DFT results

Neutral V_Se in GaHg2CuSe4 [No. 121] (vs. pure elements, 32 atoms/cell) was studied in DFT (PBEsol), where its formation energy equals 2.1 eV.